Simulation summary

| Compound | System | Functional | Remark | Result |
|---|---|---|---|---|
| I elimination from adsorbed SiH2I to adsorbed SiH2 on Si-terminated ZrSi2(021) (lattice axes c < a < b) | - | harmonic transition-state theory on optB88-vdW//rev-vdW-DF2 | the same calculation in rev-vdW-DF2 missed its lab check on barriers | base-10 logarithm of the per-site reverse rate constant in s⁻¹ at 300 °C and unit coverages 5.2 |
| reaction AlH2(Cp)* → AlH2* + (Cp)* on Al-terminated NiAl(100) | - | harmonic transition-state theory on rev-vdW-DF2 | this method missed its lab check on barriers; the barrier may be far too high, as the top wasn't joined to the reactant; no saddle, as the path falls straight to the products | base-10 logarithm of the per-site reverse rate constant in s⁻¹ at 300 °C and unit coverages 4.6; log10 of the reaction probability per incident gas molecule at 300 °C 0.0 |
| surface reaction Al(CH3CH(CH2)CH3)3F(ads) + RuF4(ads) → Al(CH3CH(CH2)CH3)2F(ads) + Ru(CH3CH(CH2)CH3)F4(ads) on RuAl(110) with Al/Ru termination | - | harmonic transition-state theory on r2SCAN+rVV10//rev-vdW-DF2 | the same calculation in rev-vdW-DF2 missed its lab check on barriers; the barrier may be too low, as DFT didn't follow the whole path; the slab's lower magnetic state isn't used | base-10 logarithm of the per-site reverse rate constant in s⁻¹ at 300 °C and unit coverages -1.5 |
| SiH2I2(ads) → SiH2I(ads) + I(ads) on TaSi2(10-12) (Si termination, Cl precoverage 9.2 nm⁻²) | periodic surface cell of 1.53 square nanometres | harmonic transition-state theory on rev-vdW-DF2 | this method missed its lab check on clean surfaces' barriers; the surface itself rearranges; the layer rearranges into a higher form than its reference, and a lower one may exist; the layer has a lower arrangement that the search missed; the barrier may be too high, as the path starts above the reactants' lowest state; counts from the reactant's rearranged layer; the top may be too high, as its layer is in a higher form than the reactant's; may include a further rebuilding of the surface; the layer is metastable; DFT didn't follow the whole path | base-10 logarithm of the per-site reverse rate constant in s⁻¹ at 300 °C and unit coverages 0.1 |
| AlH(CH3)2* → Al(CH3)2* + H* step on Al-terminated Al3Ti(110) at a N(CH3)2 precoverage of 3.6 nm⁻² | periodic surface cell of 1.4 square nanometres | harmonic transition-state theory on rev-vdW-DF2 | this method missed its lab check on clean surfaces' barriers; the layer rearranges into a higher form than its reference, and a lower one may exist; an adsorbed state may be short-lived; only an estimate, as no saddle converged | base-10 logarithm of the per-site reverse rate constant in s⁻¹ at 300 °C and unit coverages 11.6 |
| the reaction RhCl(PF3)2* + Al(CH3)2* → Al(CH3)2Cl* + Rh(PF3)2* on Rh(100) | - | harmonic transition-state theory on optB88-vdW//rev-vdW-DF2 | the same calculation in rev-vdW-DF2 missed its lab check on barriers; a ligand is bound by another atom than usual | base-10 logarithm of the per-site reverse rate constant in s⁻¹ at 300 °C and unit coverages 10.7 |
| the reaction Ni(iPr-amd)2* + H* → Ni(iPr-amd)* + HiPr-amd* on Ni/Si-terminated NiSi(010) (axes b < a < c) | HiPr-amd: N,N'-diisopropylacetamidine, iPr-amd: N,N'-diisopropylacetamidinate | harmonic transition-state theory on r2SCAN+rVV10//rev-vdW-DF2 | the same calculation in rev-vdW-DF2 missed its lab check on barriers; the barrier may be far too high, as the path may not begin at the reactant's lowest pose; only an estimate, as no saddle converged | base-10 logarithm of the per-site reverse rate constant in s⁻¹ at 300 °C and unit coverages -19.5 |
| Langmuir–Hinshelwood step Si3H8* + Cl* → SiH3SiH2SiH2* + HCl* on Cl-precovered (8.9 Cl per nm²), Si-terminated Mo3Si(110) | periodic surface cell of 1.35 square nanometres | harmonic transition-state theory on RPBE//rev-vdW-DF2 | the surface itself rearranges; the layer rearranges into a higher form than its reference, and a lower one may exist; an adsorbed state may be short-lived; the barrier may be too high, as the path starts above the reactants' lowest state | base-10 logarithm of the per-site reverse rate constant in s⁻¹ at 300 °C and unit coverages -29.2 |
| reaction Al(CH3)2(Cp)* → Al(CH3)2* + (Cp)* on Al-terminated Ni2Al3(10-11) | - | harmonic transition-state theory on optB88-vdW//rev-vdW-DF2 | the same calculation in rev-vdW-DF2 missed its lab check on barriers | base-10 logarithm of the per-site reverse rate constant in s⁻¹ at 300 °C and unit coverages 8.9; log10 of the reaction probability per incident gas molecule at 300 °C 0.0 |
| reaction Cu(hfac)(cod)* → Cu(CF3C(O)CC(CF3)O)(cod)* + H* on Al/Cu-terminated η2-CuAl(001) (axes b < c < a) | cod: 1,5-cyclooctadiene, hfac: hexafluoroacetylacetonate | harmonic transition-state theory on rev-vdW-DF2 | this method missed its lab check on barriers; it probably has a faster way to split | base-10 logarithm of the per-site reverse rate constant in s⁻¹ at 300 °C and unit coverages -1.1; log10 of the reaction probability per incident gas molecule at 300 °C 0.0 |
| the reaction SiH2I2* → SiH2I* + I* on Si-terminated NbSi2(10-12) precovered with 16.3 F per nm² | 1.53 nm² cell | harmonic transition-state theory on rev-vdW-DF2 | this method missed its lab check on clean surfaces' barriers; the surface itself rearranges; the layer rearranges into a higher form than its reference, and a lower one may exist; an adsorbed state may be short-lived; the layer has a lower arrangement that the search missed; may include a further rebuilding of the surface; only an estimate, as no saddle converged | base-10 logarithm of the per-site reverse rate constant in s⁻¹ at 300 °C and unit coverages 1.9 |
| the reaction AlI* → Al* + I* on Al/Co-terminated CoAl(110) precovered with 5.5 P per nm² | 0.91 nm² cell | harmonic transition-state theory on RPBE//rev-vdW-DF2 | - | base-10 logarithm of the per-site reverse rate constant in s⁻¹ at 300 °C and unit coverages 11.1; log10 of the reaction probability per incident gas molecule at 300 °C 0.0 |
| reaction SiH3CH3* → SiH2CH3* + H* on Si-terminated PtSi(011) (axes b < a < c) precovered with 3.8 CH2CHCH2 per nm² | periodic surface cell of 1.58 square nanometres | harmonic transition-state theory on RPBE//rev-vdW-DF2 | - | base-10 logarithm of the per-site reverse rate constant in s⁻¹ at 300 °C and unit coverages -3.9; log10 of the reactive sticking probability at 300 °C, assuming no blocking by the layer -18.6 |
| reaction Si2H6* + Cl* → SiH3SiH2* + HCl* on Ru/Si-terminated CsCl-type RuSi(110) precovered with 7.2 Cl per nm² | periodic surface cell of 0.97 square nanometres | harmonic transition-state theory on RPBE//rev-vdW-DF2 | an adsorbed state may be short-lived; the surface itself rearranges; an adsorbate has partly split; the barrier may be far too high, as the path may not begin at the reactant's lowest pose; the layer rearranges into a higher form than its reference, and a lower one may exist | base-10 logarithm of the per-site reverse rate constant in s⁻¹ at 300 °C and unit coverages 5.6 |
| the reaction Cu(hfac)2* → Cu(hfac)* + hfac* on Al/Cu-terminated θ-CuAl2(101) | hfac: hexafluoroacetylacetonate | harmonic transition-state theory on optB88-vdW//rev-vdW-DF2 | the same calculation in rev-vdW-DF2 missed its lab check on barriers; the surface itself rearranges; the program warned about an electronic state; it probably has a faster way to split; no saddle was found on the path; further bonds break past the saddle | base-10 logarithm of the per-site reverse rate constant in s⁻¹ at 300 °C and unit coverages 2.0 |
| the reaction Cl2* → 2 Cl* on Si-terminated NiSi2(111) | - | harmonic transition-state theory on RPBE//rev-vdW-DF2 | no saddle, as the path falls straight to the products; a reactant or product has no intact minimum | base-10 logarithm of the per-site reverse rate constant in s⁻¹ at 300 °C and unit coverages -21.2 |
| reaction MeCpH* → (MeCp)* + H* on Si-terminated HfSi(210) (axes b < c < a) | MeCpH: 1-methylcyclopentadiene | harmonic transition-state theory on RPBE//rev-vdW-DF2 | the saddle is mainly another motion than the bond's breaking | base-10 logarithm of the per-site reverse rate constant in s⁻¹ at 300 °C and unit coverages 2.8; log10 of the reaction probability per incident gas molecule at 300 °C -9.9 |
| reaction Ir(EtCp)(chd)* + O* → Ir(EtCp)* + cyclo[CH(O)CHCH2CH2CHCH]* on Ir(100) | chd: 1,3-cyclohexadiene | harmonic transition-state theory on rev-vdW-DF2 | this method missed its lab check on barriers; the path may rise further; only an estimate, as no saddle converged | base-10 logarithm of the per-site reverse rate constant in s⁻¹ at 300 °C and unit coverages -31.5 |
| reaction Ru(PhEt)(chd)* → Ru(PhEt)* + chd* on Ru(10-15) | PhEt: ethylbenzene, chd: 1,3-cyclohexadiene | harmonic transition-state theory on r2SCAN+rVV10//rev-vdW-DF2 | the same calculation in rev-vdW-DF2 missed its lab check on barriers; an adsorbate's ring lies on the surface, and has nearly left its metal | base-10 logarithm of the per-site reverse rate constant in s⁻¹ at 300 °C and unit coverages 0.4 |
| the reaction SiH2Cl2* → SiH2Cl* + Cl* on Ni-terminated δ-Ni2Si(100) (axes b < a < c) precovered with 2.9 PF3 per nm² | 1.05 nm² cell | harmonic transition-state theory on rev-vdW-DF2 | this method missed its lab check on clean surfaces' barriers; the layer rearranges into a higher form than its reference, and a lower one may exist; the barrier may be too low, as DFT didn't follow the whole path | base-10 logarithm of the per-site reverse rate constant in s⁻¹ at 300 °C and unit coverages 3.3; log10 of the reactive sticking probability at 300 °C, assuming no blocking by the layer 0.0 |
| reaction NiCp2* + O* → Ni(cyclo[CCHCHCHCH])(Cp)* + OH* on Ni(111) | - | harmonic transition-state theory on rev-vdW-DF2 | this method missed its lab check on barriers; an adsorbate's ring lies on the surface, and has nearly left its metal | base-10 logarithm of the per-site reverse rate constant in s⁻¹ at 300 °C and unit coverages -9.4 |
| reaction CO* → C* + O* on Co/Si-terminated CoSi(100) precovered with 3.4 CO per nm² | periodic surface cell of 1.17 square nanometres | harmonic transition-state theory on optB88-vdW//rev-vdW-DF2 | the same calculation in rev-vdW-DF2 missed its lab check on clean surfaces' barriers; the surface itself rearranges | base-10 logarithm of the per-site reverse rate constant in s⁻¹ at 300 °C and unit coverages 0.9 |
| reaction Al(C2H5)2* + ZrCpCl3* → Al(C2H5)2Cl* + ZrCpCl2* on Al-terminated D023-ZrAl3(110) | - | harmonic transition-state theory on rev-vdW-DF2 | this method missed its lab check on barriers; a reactant or product has no intact minimum; further bonds break past the saddle | base-10 logarithm of the per-site reverse rate constant in s⁻¹ at 300 °C and unit coverages 4.9 |
| reaction Si2H6* → 2 SiH3* on Si-terminated C54-TiSi2(111) precovered with 5.9 I per nm² | periodic surface cell of 1.36 square nanometres | harmonic transition-state theory on optB88-vdW//rev-vdW-DF2 | the same calculation in rev-vdW-DF2 missed its lab check on clean surfaces' barriers; the surface itself rearranges; the layer has a lower arrangement that the search missed; the saddle has no imaginary mode on a rigid slab; the layer rearranges into a higher form than its reference, and a lower one may exist | base-10 logarithm of the per-site reverse rate constant in s⁻¹ at 300 °C and unit coverages -1.5 |